{"formula": "(010)-oriented β-Ga2O3 with a hydroxylated surface (terminal OH: 5.8 × 10¹⁴ cm⁻², bridging OH: 5.8 × 10¹⁴ cm⁻²)", "case": "surface O atom (bonded to 2 Ga, and to Ga of the adsorbate; 1.8 Å below the adsorbate-free surface's top heavy atom) beside the adsorbed product of the step O-GaMe2* + H2O → O-GaMe(OH)* + CH4 (earlier: GaMe3 binds at O-H and loses Me as CH4), coverage 0.73 × 10¹⁴ cm⁻²", "xc": "r2SCAN+rVV10", "remark": "the product may have lower forms", "shortest bond length O-Ga [Å]": 1.85, "longest bond length O-Ga [Å]": 1.93, "bond length O-Ga (to the adsorbate) [Å]": 1.85}